* α-cristobalite SiO2(101) with 4.9 single silanols per nm², band of the O-H stretch of weakly hydrogen-bonded OH bonded to Si (one mode per cell) at the reacting site after the step O-HfCl3* + Me2NNH2 → O-HfCl2(NHNMe2)* + HCl (earlier: HfCl4 binds at O-H and loses Cl as HCl), 1.6 nm² cell: GGA-PBEsol (remark: not checked against measurements; the product may have lower forms; rough, from few k-points) infrared intensity per cell, sum of the two in-plane polarizations 290 km/mol